DFT results

Q: What does DFT-PBEsol give for Be2SnGeP2As2 (C2)?
A: The ΔEf is -0.2 eV/atom.

Q: What does SevenNet-l3i5 (machine-learned potential) give for BaAu3Si (I4mm)?
A: The ΔEf is -0.6 eV/atom.

Q: What does DFT (LDA) give for TiGa (Pnma)?
A: The ΔEf is -0.5 eV/atom.

Task: estimate the hybrid DFT (HSE06) result for Au2Cu3 (I4/mmm).
Answer: ΔEf -0.1 eV/atom

Q: What does DFT-PBEsol give for KAgAcScSe4 (P2/m)?
A: The ΔEf is -1.4 eV/atom.

Q: What does r²SCAN+D3(BJ)-ATM give for RbCuSe (I4/mmm)?
A: The ΔEf is -0.7 eV/atom.

Q: What does hybrid DFT (HSE06) give for YRuRhAs2 (I-4m2)?
A: The ΔEf is -1.0 eV/atom.

Task: estimate the RPA@r²SCAN result for ZrTeS4 (C2/m).
Answer: ΔEf -0.9 eV/atom

Q: What does PET-OMAD-S (machine-learned potential) give for La2AsSe (Pmmn)?
A: The ΔEf is -1.7 eV/atom.

Task: estimate the revTPSS result for Ca2PdPt (Fm-3m).
Answer: ΔEf -0.6 eV/atom

Q: What does DFT (r2SCAN) give for Ti3Co2PtGe3 (R32)?
A: The ΔEf is -0.6 eV/atom.

Q: What does SevenNet-l3i5 (machine-learned potential) give for YPtInAl4 (P4/mmm)?
A: The ΔEf is -0.6 eV/atom.

Task: estimate the DFT (LDA) result for Al2C3 (C2/m) (remark: doubtful: it includes the strain energy of another functional's geometry).
Answer: ΔEf 0.6 eV/atom

Q: What does DFT (r2SCAN) give for Hf3NbN4 (P-6m2)?
A: The ΔEf is -1.7 eV/atom.

Q: What does BEEF-vdW give for BAlNAs (R3m)?
A: The ΔEf is -0.1 eV/atom.

Task: estimate the DFT (LDA) result for Ga3BP3Sb (P3m1) (remark: doubtful: it includes the strain energy of another functional's geometry).
Answer: ΔEf 0.0 eV/atom